Calculated properties

r2SCAN gives TaRh2 in Cmmm (-0.75% biaxial strain in the (100) plane) a distance from Rh to its farthest first-shell neighbor of 2.844 Å and a strain perpendicular to the (100) plane of 0.825 %.

PBEsol gives HfIrSi<sub>5</sub> in #123 (remark: without LO-TO splitting) a maximum zone-center phonon frequency (no LO-TO splitting) of 341 cm⁻¹.

PET-OMat-S (machine-learned potential) predicts that TaV<sub>2</sub>MoO<sub>6</sub> in #146 (+1.6% biaxial strain in the (0001) plane) (remark: doubtful: it relaxed to a cell whose proportions differ from the given one's by over 8%) has an E<sub>strain</sub> of 4.504 meV per atom and a direction-averaged in-plane stress σ<sub>ip</sub> (positive for tension) of 3.781 GPa.

HISS predicts that Zr<sub>3</sub>Co<sub>3</sub>Zn<sub>2</sub>Hg in #38 (-4.5% biaxial strain in the (001) plane) has a theoretical bandgap of 0.00 eV.

HSE06 predicts that SrHfO<sub>3</sub> in #63 has a theoretical bandgap of 4.94 eV. In experiments on SrHfO3 (cubic perovskite, Pm-3m), the band gap is 6.1 eV.

PBEsol predicts that ZnSnSe3 in R-3 has an E<sub>form</sub> of -0.38 eV atom⁻¹.

r2SCAN predicts that In<sub>2</sub>Ga<sub>2</sub>PSb<sub>3</sub> in #156 (at 4 GPa) has a lattice parameter a of 4.253 Å, a c of 14.20 Å, a crystallographic density D<sub>x</sub> of 5.711 g/cc, a ⟨d<sub>NN</sub>⟩ of 2.595 Å, a minimum distance from Ga to its nearest neighbors of 2.527 Å and a distance from Ga to its farthest first-shell neighbor of 2.624 Å.

r²SCAN-L gives Pb<sub>7</sub>SnSe<sub>8</sub> in #225 (-1% biaxial strain in the (001) plane) a mean atomic volume of 29.0 A^3/atom.

r2SCAN predicts that RbKNaP in #186 has an orientationally averaged effective hole mass (harmonic average) of 1.118 m0 and a median optical transition energy E<sub>med</sub> of 3.391 eV.

PBEsol predicts that RuCo<sub>6</sub> in #12 has a lattice parameter a of 7.863 Å, a cell parameter along the b axis of 3.502 Å, a c of 5.553 Å, a crystallographic density D<sub>x</sub> of 9.974 g/cc, a ⟨d<sub>NN</sub>⟩ of 2.439 Å and an interaxial angle β in the conventional cell of 98.05 °.

PBEsol predicts that FrCs2Ag3Sb2 in R-3m has an elastic-constant Debye temperature T<sub>D</sub> of 111.7 K.

SevenNet-0+D3(BJ) (machine-learned potential) gives C<sub>8</sub>H<sub>4</sub>Cl<sub>2</sub>O<sub>2</sub> in #15 a mean atomic volume of 12.3 A^3/atom.

r2SCAN predicts that C6H2B2Cl2O4 in P-1 (remark: doubtful: it includes the strain energy of another functional's geometry) has an E<sub>form</sub> of -0.86 eV atom⁻¹.

rSCAN gives MgCu2HfTe4 in I-42m (remark: doubtful: it includes the strain energy of another functional's geometry) an E<sub>form</sub> of -0.53 eV atom⁻¹.

r2SCAN predicts that TiVCSi in P-3m1 (-0.8% uniaxial strain along [0001]) has a ⟨ε<sub>⊥</sub>⟩ of 0.243 %.

r2SCAN gives CsHg in Pm-3m a bulk modulus B of 8 GPa.

r2SCAN predicts that Ca2NiAu3Ga4 in P-4m2 (+2.4% biaxial strain in the (100) plane) has a mean atomic volume of 19.6 A^3/atom.

MACE-MPA-0 (machine-learned potential) predicts that Mo<sub>4</sub>AgGeC<sub>2</sub> in #187 (remark: without LO-TO splitting) has a maximum zone-center phonon frequency (no LO-TO splitting) of 369 cm⁻¹.

TM gives Sc<sub>5</sub>Al<sub>3</sub> in #123 an electronic density of states near the Fermi level (within about 0.2 eV) of 0.814 states/eV per atom.

HSE06 gives Ti<sub>2</sub>PtAl<sub>3</sub> in #166 a mean atomic volume of 15.5 A^3/atom.

SevenNet-l3i5 (machine-learned potential) gives Nb<sub>3</sub>Ti<sub>4</sub>Ge<sub>4</sub> in #71 (remark: without LO-TO splitting) a maximum zone-center phonon frequency (no LO-TO splitting) of 310 cm⁻¹.

PET-OMat-S (machine-learned potential) predicts that NbPd6Cu in Amm2 has an E<sub>form</sub> of -0.29 eV atom⁻¹.

SevenNet-0 (machine-learned potential) gives HfCuGa in #62 a lowest q = 0 optical phonon frequency ν<sub>opt</sub> (minus sign if imaginary) of 46.21 cm⁻¹.

PBEsol predicts that AgGaSe2O8 in C2/m (+2.4% uniaxial strain along [001]) (remark: doubtful) has an orientationally averaged effective hole mass (harmonic average) of 3.322 m0.